First-principles data

hexagonal Zr₃Ir₂PdAl₃ in P6̄2m by r2SCAN-L => formation energy -0.90 eV per atom
triclinic C₇H₅Cl₂NO₂ in P1̄ by r2SCAN+D3(BJ) => formation energy -0.24 eV per atom
hexagonal Ag₂Pb₃ in P6₃/mmc by PET-OMAD-S (machine-learned potential) => formation energy 0.09 eV per atom
monoclinic CsHgAlP₂ in C2/m by SCAN (remark: doubtful: it includes the strain energy of another functional's geometry) => formation energy -0.37 eV per atom
Nb2MoN3 in I4/mmm by DFT (PBEsol) => formation energy -0.90 eV per atom
monoclinic C₂H₈IN in C2/m by rVV10 => formation energy -0.32 eV per atom
tetragonal ScMnGe in I4/mmm by DFT (PBEsol) => formation energy -0.57 eV per atom
K2RbAsF6 in Fm-3m by MS-PBEl => formation energy -2.37 eV per atom